{"compound": "InZn₈Au₆", "space_group": "R3̄", "method": "r²SCAN", "states at the Fermi level per eV per atom of its element (Au 5d)": 0.055, "states at the Fermi level per eV per atom of its element (Zn 3d)": 0.006, "states at the Fermi level per eV per atom of its element (In 5s)": 0.078, "states at the Fermi level per eV per atom of its element (In 5p)": 0.53}
{"compound": "PaInTlCl₆", "space_group": "P3̄1c", "method": "r²SCAN+rVV10", "magnetisation [T]": 0.038}
{"compound": "Cu₂Ni₉Y", "space_group": "P4/mbm", "method": "r²SCAN", "states at the Fermi level per eV per atom of its element (Y 4d)": 0.30, "states at the Fermi level per eV per atom of its element (Ni 3d)": 0.59, "states at the Fermi level per eV per atom of its element (Cu 3d)": 0.095}
{"compound": "CsCoCl₃·2H₂O", "space_group": "Pcca", "experimental value": "ordered moment = 2.5 μB (for Co, neutron scattering)", "method": "HSE", "sizes of the largest moments within atomic spheres (Co) [μB]": 2.62}